First-principles data

Calculations on WCo3 (#223) (spins ferromagnetic) with r²SCAN yield a density of states within about 0.2 eV of the Fermi energy of 0.721 states/eV per atom, a spin polarization ratio near the Fermi energy of -87.49 % and a maximum spin magnetic moment on a single atom of 1.165 μB.
With vdW-DF-C09, we obtain for MnAu4Mg3 (I4/mmm) a density of states within about 0.2 eV of the Fermi energy of 0.337 states/eV per atom, a spin polarization ratio near the Fermi energy of -14.15 % and a maximum spin magnetic moment on a single atom of 3.839 μB.
Calculations on Gd2B3C2 (Cmmm) (+1.5% uniaxial strain along [001]) with PBEsol+U yield a density of states within about 0.2 eV of the Fermi energy of 0.287 states/eV per atom, a spin polarization ratio near the Fermi energy of -3.39 % and a maximum spin magnetic moment on a single atom of 6.921 μB.
With revTPSS, we obtain for NaCu2LaSb2 (P-3m1) a density of states within about 0.2 eV of the Fermi energy of 0.146 states/eV per atom.
Calculations on ordered Sn2.5Si0.5Pb2 (#8) with HSEsol yield a density of states within about 0.2 eV of the Fermi energy of 0.106 states/eV per atom.
Calculations on Cr3Si-type V3Pt (-3% uniaxial strain along [111]) with LDA yield a density of states within about 0.2 eV of the Fermi energy of 1.425 states/eV per atom.
With GGA-PBEsol, we obtain for Hf4CrN4 (I4/m) a density of states within about 0.2 eV of the Fermi energy of 0.242 states/eV per atom, a spin polarization ratio near the Fermi energy of -33.37 % and a maximum spin magnetic moment on a single atom of 0.295 μB.
Calculations on CoNiCuAl2 (#156) (at 3 GPa) with LDA yield a density of states within about 0.2 eV of the Fermi energy of 0.552 states/eV per atom.
With GGA-PBEsol, we obtain for Mo2WN (P63/mmc) a density of states within about 0.2 eV of the Fermi energy of 0.684 states/eV per atom.
With PBEsol+SOC, we obtain for Hf5Os4Co (#123) (+3% biaxial strain in the (001) plane, other dimensions held) (remark: doubtful) a density of states within about 0.2 eV of the Fermi energy of 0.359 states/eV per atom.
Calculations on Ce2AgAuGe2 (P3m1) with r²SCAN yield a density of states within about 0.2 eV of the Fermi energy of 0.321 states/eV per atom, a spin polarization ratio near the Fermi energy of 76.61 % and a maximum spin magnetic moment on a single atom of 0.982 μB.
With MS-PBEl, we obtain for Ta3WS6 (#146) a density of states within about 0.2 eV of the Fermi energy of 0.549 states/eV per atom.
With rev-vdW-DF2, we obtain for ZrSeTe (P21/m) (at 2 GPa) a density of states within about 0.2 eV of the Fermi energy of 0.253 states/eV per atom.
Calculations on ordered Cd2PdGa0.5Al0.5 (#187) (+1.2% biaxial strain in the (0001) plane) with r²SCAN yield a density of states within about 0.2 eV of the Fermi energy of 0.225 states/eV per atom and a mean in-plane stress σ∥ (positive = tensile) of 2.299 GPa.
Calculations on MgPt4Ag (#216) with PBEsol+U (remark: doubtful) yield a density of states within about 0.2 eV of the Fermi energy of 0.480 states/eV per atom.
Calculations on SmSF (P4/nmm) (at 16 GPa) with mTASK yield a density of states within about 0.2 eV of the Fermi energy of 0.891 states/eV per atom, a spin polarization ratio near the Fermi energy of 99.97 % and a maximum spin magnetic moment on a single atom of 5.056 μB.